First-principles data

Formula	Space group	Functional	Remark	Elastic constant C11 [GPa]	Elastic constant C12 [GPa]	Elastic constant C44 [GPa]
Ti6Sn2O	Fm-3m, No. 225	DFT-PBEsol	doubtful: the cell is unstable against strain in DFT	111.3	158.1	65.78